At the rigid-ion Morse (force field) level, the (001) surface of MgZnO2 (I41/amd) (4.3 Å film) shows a surface energy of 1.1 J/m².
At the WC level, the (11-20) surface of Zn5SeTe4 (R3m) (4.2 Å film) (remark: doubtful: it includes the strain energy of another functional's geometry) shows a surface energy of 0.3 J/m².
According to WC, CsRbH$_{2}$ (11$\bar{2}$0) (R$\bar{3}$m, No. 166) (4.4 Å slab) (remark: doubtful: it includes the strain energy of another functional's geometry) has a surface energy of 0.2 J/m².
According to r2SCAN meta-GGA, NbSi$_{2}$C$_{3}$ (11$\bar{2}$0) (P3m1, No. 156) (6.3 Å slab) (remark: doubtful: it includes the strain energy of another functional's geometry) has a surface energy of 2.1 J/m².